DFT results

We ran r²SCAN+rVV10 on the reaction O-H* + Mo(PhEt)2 → O-Mo(PhEt)(PhEt·H)* (Mo(PhEt)2 = bis(ethylbenzene)molybdenum) on OH-terminated a-MoO3 (4.1 OH/nm²) as a model for molybdenum native oxide (supercell area of 1.46 nm²) (remark: one patch of a glass that a learned potential made; other bonds change too) and found that its d_TS(H–C) of the bond formed in the reaction is 1.44 Å, its d_TS(Mo–O) of the bond formed in the reaction is 2.08 Å, its d_TS(O–H) of the bond cleaved in the reaction is 1.33 Å and its lower bound on the magnitude of the imaginary vibrational frequency at the transition state is 1350 cm-1. We ran r²SCAN+rVV10 on the reaction Ru(C5H5)Et(CO)* + H2 → RuH(C5H5)(CO)* + C2H6 on AlN(0001), with NH2 on three in four of the top Al atoms and NH3 on the rest, carrying the product of RuCpEt(CO)2 → Ru(C5H5)Et(CO)* + CO (supercell area of 1.00 nm²) (remark: the polar slab has an unscreened field; the precursor's own reaction is doubtful) and found that its d_TS(H–C) of the bond formed in the reaction is 1.51 Å, its d_TS(Ru–H) of the bond formed in the reaction is 1.59 Å, its H-H distance at the transition state, for a bond that the reaction breaks is 1.70 Å, its d_TS(Ru–C) of the bond cleaved in the reaction is 2.25 Å, its lower bound on the magnitude of the imaginary vibrational frequency at the transition state is 662 cm-1 and its ZPE contribution to the energy of the transition state measured from the separated reactants is 0.13 eV. When the reaction N-H* + Ru(PhEt)(Et-chd) → N-Ru(PhEt)(Et-chd·H)* (Ru(PhEt)(Et-chd) = (1-ethyl-1,4-cyclohexadiene)(ethylbenzene)ruthenium) on NH2/OH/NH-terminated amorphous Si2N2O (1.7, 3.4 and 3.4 groups/nm², respectively) (supercell area of 1.18 nm²) is calculated with r²SCAN+rVV10 (remark: one patch of a glass that a learned potential made; the slab has a lower form), the d_TS(H–C) of the bond formed in the reaction is 1.12 Å, the d_TS(Ru–N) of the bond formed in the reaction is 3.23 Å, the d_TS(N–H) of the bond cleaved in the reaction is 2.11 Å and the lower bound on the magnitude of the imaginary vibrational frequency at the transition state is 216 cm-1. When the reaction C2F3O* + H2O → C2HF3O + OH* at a full inhibitor layer of CF3COOH (bound by CF3COOH → C2OF3* + O* + ½ H2; 3.4 per nm²) on clean (110) facet of W (supercell area of 1.48 nm²) is calculated with r²SCAN+rVV10, the d_TS(H–C) of the bond formed in the reaction is 1.48 Å, the d_TS(O–H) of the bond cleaved in the reaction is 1.16 Å, the O-W interatomic distance at the TS geometry (min. of 3 bonds broken in the reaction) is 2.14 Å, the longest of the 3 scissile O–W bond lengths in the TS geometry is 2.26 Å, the C-W interatomic distance at the TS geometry (min. of 3 bonds broken in the reaction) is 2.20 Å and the longest of the 3 scissile C–W bond lengths in the TS geometry is 2.73 Å. We ran r²SCAN+rVV10 on the reaction C5H4N* + H2O → pyridine + OH* at a full inhibitor layer of pyridine (bound by pyridine → C5H4N* + ½ H2; 4.2 per nm²) on clean (111) facet of Pt (supercell area of 1.67 nm²) and found that its d_TS(H–C) of the bond formed in the reaction is 1.23 Å, its d_TS(O–H) of the bond cleaved in the reaction is 1.52 Å, its d_TS(C–Pt) of the bond cleaved in the reaction is 2.15 Å, its d_TS(N–Pt) of the bond cleaved in the reaction is 2.06 Å, its lower bound on the magnitude of the imaginary vibrational frequency at the transition state is 523 cm-1 and its ZPE contribution to the energy of the transition state measured from the separated reactants is -0.06 eV.